r²SCAN on HSE06 geometries run on wurtzite gallium(III) nitride (P63mc), Ag replacing Ga, charge -1, spin 1/2, about C3v symmetry, nucleus: N with 3 Ga at 1.92 to 1.93 Å and 1 Ag at 2.14 Å, with the most spin finished: C_Q(¹⁴N) = 1.84 MHz, ∫(ρ↑ − ρ↓) dV over the atom's Voronoi cell = 0.372 electrons
r²SCAN on HSE06 geometries run on wurtzite aluminum nitride, defect pair of Ga replacing Al and Y replacing Al, charge +1, spin 1/2, about C1 symmetry, nucleus: N with 2 Al at 1.91 to 1.95 Å, 1 Ga at 1.97 Å and 1 Y at 2.20 Å, with the most spin finished: C_Q(¹⁴N) = 3.60 MHz, ∫(ρ↑ − ρ↓) dV over the atom's Voronoi cell = 0.600 electrons